rhombohedral Sr₆Ca₂N₄Se in R3m | OFR2 (remark: doubtful: it includes the strain energy of another functional's geometry) | energy of mixing from Ca8N4Se and Sr8N4Se in the F-43m structure: -1.074 meV/atom